formula; theory; minimum adatom–Fe distance at the TS of the lowest-barrier hop [Å]; saddle-point height over the outermost atom of the clean surface, lowest-energy hopping path [Å]; Bader charge in the transition state (TS) of the easiest hop [e]; unsigned Hirshfeld spin moment of the adatom in the transition state for the easiest hop [μ_B]
lone Ga ad-atom on Fe(100); RPBE; 2.43; 1.64; 0.02; 0.10